DFT results

SnCdCu2Te4 in Aem2 by r2SCAN+SOC -> formation energy from the elements -0.21 eV atom⁻¹
HgCu2GeSe2Te2 in C2 by DFT (PBEsol) -> volume 25.4 Å³/atom